Task: estimate the HSE06 on r2SCAN+rVV10 geometries result for a bilayer of HfSSe (Se-Hf-S from the bottom) on HfSe2 in AbC BcA stacking (sites lettered from the bottom, anions in capitals, strained to a common lattice) (remark: not checked against measurements).
Answer: zone-center VBM energy with the top-side vacuum level set to zero -5.935 eV, VBM weight on layer 1 from the bottom 99 %, VBM weight on layer 2 from the bottom 1 %, M-point conduction-band minimum (CBM) measured from the upper-surface vacuum level -4.849 eV, contribution of layer 1 from the bottom to the conduction band minimum 55 % and contribution of layer 2 from the bottom to the conduction band minimum 45 %

Task: estimate the LDA result for a bilayer of BiTeI (Te-Bi-I from the bottom) in AbC BcA stacking (sites lettered from the bottom, anions in capitals) (remark: not checked against measurements).
Answer: energy of the valence band top measured from the vacuum level above -5.926 eV and vacuum-aligned CBM (top-side vacuum reference) -4.740 eV